First-principles data

gaseous CH3CHNNNCH(CH3)2 | ωB97M-V//ωB97X-D3(BJ) (remark: not checked against measurements) | IE_ad: 8.09 eV
gaseous Mo(CO)2(NO), name: dicarbonyl(nitrosyl)molybdenum | ωB97M-V//ωB97X-D3(BJ) (remark: not checked against measurements) | IE_ad: 6.55 eV
gaseous GaCl(OPh), name: chloro(phenoxo)gallium | ωB97M-V//ωB97X-D3(BJ) (remark: not checked against measurements) | ionization energy (adiabatic, cation rearranged): 7.37 eV
gaseous ZnCl(NHMe2), name: chloro(dimethylamine)zinc | ωB97M-V//ωB97X-D3(BJ) (remark: not checked against measurements) | IE_ad: 5.82 eV
gaseous AsClBr2, name: dibromochloroarsine | r2SCAN-D4//ωB97X-D3(BJ) (remark: not checked against measurements) | IE_ad: 9.77 eV | vertical first electron affinity: 0.62 eV | AEA: 2.07 eV | first VDE of the corresponding monoanion: 3.69 eV
gaseous LaH(OH), name: hydrido(hydroxo)lanthanum | ωB97M-V//ωB97X-D3(BJ) (remark: not checked against measurements) | IE_ad: 5.17 eV
gaseous Mo(iPrCp)2H, name: hydridobis(isopropylcyclopentadienyl)molybdenum | r2SCAN-D4//ωB97X-D3(BJ) (remark: not checked against measurements; a ground state's spin is unsure) | ionization energy (adiabatic, cation rearranged): 5.77 eV
gaseous BHMe, name: hydrido(methyl)boron | r2SCAN-D4//ωB97X-D3(BJ) | IE_ad: 7.13 eV
gaseous WCl5(NEtMe), name: pentachloro(ethylmethylamido)tungsten | PBE0-D3(BJ)//ωB97X-D3(BJ) (remark: not checked against measurements; the ion is at best metastable) | IE_ad: 8.52 eV
gaseous Ru(allyl)I, name: (allyl)iodoruthenium | r2SCAN-D4//ωB97X-D3(BJ) (remark: not checked against measurements; a ground state's spin is unsure) | IE_ad: 7.70 eV
gaseous TaCl3(OPh), name: trichloro(phenoxo)tantalum | ωB97M-V//ωB97X-D3(BJ) (remark: not checked against measurements) | IE_ad: 6.51 eV
gaseous AsF3, name: arsenic trifluoride | ωB97M-V//ωB97X-D3(BJ) (remark: not checked against measurements) | IE_ad: 12.32 eV | AEA: 0.65 eV | first VDE of the corresponding monoanion: 2.87 eV
gaseous TaF4(AsH3), name: (arsine)tetrafluorotantalum | ωB97M-V//ωB97X-D3(BJ) (remark: not checked against measurements) | IE_ad: 6.70 eV
gaseous IrCl(OH), name: chloro(hydroxo)iridium | CCSD(T)//ωB97X-D3(BJ) (remark: not checked against measurements; a ground state's spin is unsure) | IE_ad: 9.38 eV
gaseous RhO3, name: rhodium trioxide | r2SCAN-D4//ωB97X-D3(BJ) (remark: not checked against measurements; a ground state's spin is unsure) | IE_ad: 11.20 eV
gaseous CoO(OH)2, name: dihydroxooxocobalt | ωB97M-V//ωB97X-D3(BJ) (remark: not checked against measurements; unsure, as CCSD(T) disagrees; spin-contaminated) | ionization energy (adiabatic, cation rearranged): 9.42 eV